{"compound": "InAl2P2As", "space_group": "Cm", "system": "(010) surface, 4.0 Å film", "method": "DFT (PBEsol)", "electron affinity [eV]": 3.76}
{"compound": "Pb3Sn2Se2Te3", "space_group": "R3m", "system": "(11-20) surface, 8.8 Å film", "method": "vdW-DF-cx", "electron affinity [eV]": 3.88}
{"compound": "ThCrS3", "space_group": "Pnma", "system": "(100) surface, 3.5 Å film", "method": "hybrid DFT (HSE06)", "remark": "not the ground state", "electron affinity [eV]": 3.72}
{"compound": "Cs2SnCl2At2", "space_group": "I4/mmm", "system": "(100) surface, 11.1 Å film", "method": "DFT (r2SCAN)", "electron affinity [eV]": 2.76}
{"compound": "K1 Sc1 Se2", "space_group": "P3̄m1, #164", "system": "(112̄0) face, 13.7-Å-thick slab", "method": "DFT (PBEsol)", "electron affinity [eV]": 3.03}
{"compound": "Bi1 Sb1 Sc2 Te6", "space_group": "Pm, #6", "system": "2D slab, 2L", "method": "rVV10", "remark": "doubtful", "electron affinity [eV]": 3.68}
{"compound": "LiSnBr3", "space_group": "R3c", "system": "(11-20) surface, 14.4 Å film", "method": "BEEF-vdW", "electron affinity [eV]": 3.85}
{"compound": "Cs2 Ge3 Te5", "space_group": "C2/m, #12", "system": "(010) face, 8.7-Å-thick slab", "method": "DFT (PBEsol)", "electron affinity [eV]": 4.17}
{"compound": "Ag1 B1 S2", "system": "(100) slab, thickness t ≈ 13 Å (ordered-cell indices)", "method": "DFT (LDA)", "electron affinity [eV]": 4.43}
{"compound": "Cl6 Hg1 K2 Mn1", "space_group": "P1̄, #2", "system": "(110) face, 7.2-Å-thick slab", "method": "GAM", "remark": "not the ground state", "electron affinity [eV]": 3.76}
{"compound": "As1 H1 Li2 Sr1", "space_group": "Cmcm, #63", "system": "(100) face, 4.2-Å-thick slab", "method": "DFT (LDA)", "electron affinity [eV]": 2.27}
{"compound": "Mg1 Te3 Zn2", "space_group": "Cmc2₁, #36", "system": "(010) face, 11.4-Å-thick slab", "method": "DFT (r2SCAN)", "electron affinity [eV]": 3.18}
{"compound": "Li3TaO4", "space_group": "C2/m", "system": "(010) surface, 6.1 Å film", "method": "DFT (PBEsol)", "electron affinity [eV]": 2.48}
{"compound": "3R-ScAgO₂", "system": "(112̄0) face, 4.8-Å-thick slab", "method": "hybrid DFT (HSE06)", "electron affinity [eV]": 1.97}
{"compound": "Y2BiSbO8", "space_group": "Cmmm", "system": "(010) surface, 3.6 Å film", "method": "hybrid DFT (HSE06)", "electron affinity [eV]": 4.89}
{"compound": "As1 Br6 Cd1 Tl1", "space_group": "P312, #149", "system": "(112̄0) face, 13.9-Å-thick slab", "method": "DFT (PBEsol)", "electron affinity [eV]": 3.90}
{"compound": "As4 Be1 Sn2 Zn1", "space_group": "I4̄, #82", "system": "(100) face, 14.3-Å-thick slab", "method": "hybrid DFT (HSE06)", "electron affinity [eV]": 3.70}
{"compound": "K1 Na1 O2 Zn1", "space_group": "C2/c, #15", "system": "(001) face, 4.4-Å-thick slab", "method": "DFT (LDA)", "electron affinity [eV]": 2.27}
{"compound": "BiGaO3", "space_group": "P21/c", "system": "(001) surface, 7.5 Å film", "method": "DFT (r2SCAN)", "electron affinity [eV]": 2.43}
{"compound": "I2 Se2 Zr1", "system": "substitutional P on the Se site (site 1 of 2) in a sheet, 1 out of 12", "method": "HSEsol", "electron affinity [eV]": 4.86}
{"compound": "HfSn2Se6", "space_group": "P-31m", "system": "sheet, 1 layer", "method": "HSE12s", "electron affinity [eV]": 5.63}
{"compound": "PbO2", "space_group": "Pnma", "system": "(001) surface, 5.6 Å film", "method": "BEEF-vdW", "electron affinity [eV]": 7.36}
{"compound": "Br4 In1 O1 Ta1", "space_group": "C2, #5", "system": "2D slab, 1 monolayer", "method": "HSEsol+SOC", "electron affinity [eV]": 5.02}
{"compound": "O4 Si1 Sr2", "space_group": "Fddd, #70", "system": "(001) face, 6.4-Å-thick slab", "method": "DFT (PBEsol)", "electron affinity [eV]": 2.39}